At the rev-vdW-DF2 level, solid Ti(C13H28N3)(C5H5)2 (C13H28N3 has SMILES CC(C)N=C([N-]C(C)C)N(C(C)C)C(C)C) (molecular solid, P21/c, 4 f.u. per primitive cell) shows a ρ of 1.259 g cm⁻³ and a cell edge length parallel to the unique axis of 28.813 angstrom. According to GGA-PBEsol, atomic site-swapping disorder in tetragonal CuAl₂ in I4/mcm (LRO parameter 0.74, ordered = 1, random = 0) has a ρ of 4.43 g cm⁻³ and a ΔV/V_0 vs. the defect-free crystal with equal site count (uncertainty ≥ 0.5 percentage points) of 1.3 %.